First-principles data

1. clean Pt(111) surface, surface Pt atom (bonded to 9 Pt, and to Si of the adsorbate; 0.1 Å above the adsorbate-free surface's top heavy atom; one of 2 alike) beside reacted SiH3(NiPr2) (split into C6H14NSi (on Pt) and 3 × H (on Pt)), coverage 0.94 per nm²: r²SCAN ΔSCF on r²SCAN+rVV10 geometries (remark: its lab check passed, but had no case like this; other products may be lower) BE(Pt 4f7/2) relative to the Fermi edge with single-line experimental calibration 71.37 eV, Pt 4f7/2 relative binding energy (substrate line set to zero) 0.31 eV, Pt 4f7/2 XPS shift due to initial-state effects, measured from the substrate's own peak -0.10 eV, core-hole screening contribution to the Pt 4f7/2 BE shift relative to the substrate signal 0.41 eV